{"compound": "Mn₇Co", "space_group": "Fm3̄m", "system": "Ga on the Co site, 1 in 4", "method": "PBEsol+DMFT", "long-time d-shell moment in the paramagnet (maximum over sites) [μB]": 0.876, "largest instantaneous d-shell magnetic moment [μB]": 2.199}
{"compound": "Cr₃Fe₃GeAs₂", "space_group": "P31m", "system": "Au on the Fe site, 1 in 9", "method": "PBEsol+DMFT", "long-time d-shell moment in the paramagnet (maximum over sites) [μB]": 2.931, "largest instantaneous d-shell magnetic moment [μB]": 3.319}